First-principles data

monoclinic Sc2S5C4N4 [C2/m] by DFT (LDA) => formation energy -0.41 eV per atom
RaPbBr4 [P4/mmm] by r²SCAN+rVV10 => formation energy -1.73 eV per atom
TlNi2S3 [P-3m1] by DFT-r2SCAN => formation energy -0.49 eV per atom
triclinic Zn2B2O5 [P-1] by DFT-r2SCAN => formation energy -2.16 eV per atom